First-principles data

| Compound | Symmetry | Theory | Remark | Energy of formation [eV per atom] |
|---|---|---|---|---|
| Sc5SiSe5 | C2/m | MACE-MPA-0 (machine-learned potential) | - | -1.5 |
| D022 WNi$_3$ | - | mBEEF | doubtful: it includes the strain energy of another functional's geometry | -0.1 |
| BaIrGe | P4/nmm | r2SCAN+SOC | doubtful: it includes the strain energy of another functional's geometry | -0.7 |
| Sc$_4$GaC$_2$Sb | No. 187 | MACE-MPA-0 (machine-learned potential) | - | -0.7 |